Computed values

DFT-r2SCAN predicts that Ru diffusion along the Σ5 (001) twist grain boundary in fcc Rh (remark: this method missed its lab check; not relaxed in its magnetic state) has a segregation energy from its most stable site in bulk Rh (negative if bound) of -0.07 eV.